First-principles data

formula & space group & system & theory & remark & result \\
\hline
MgO & Fm-3m & Li on Mg's site next to interstitial H, charge 0, atom: Mg with 1 H at 1.99 Å and 6 O at 1.99 to 2.24 Å, 2.0 Å from the defect & HSE06 ΔSCF on r2SCAN geometries & such values missed their lab check, which had only other elements; the frozen core may make Mg's shifts 10 to 20% too large & Mg 2p core-level binding energy shift from the defect-free crystal 0.24 eV \\
gallium monoarsenide & - & substitutional boron on the gallium site neighboring substitutional magnesium on the gallium site, charge -1, atom: Mg with 4 As at 2.54 to 2.56 Å, part of the defect & HSE06 ΔSCF on r2SCAN geometries & such values missed their lab check, which had only other elements; one k-point can split like atoms by about 0.3 eV; the frozen core may make Mg's shifts 10 to 20% too large & Mg 2p XPS chemical shift vs. Mg on the Ga site (q = -1) 0.07 eV \\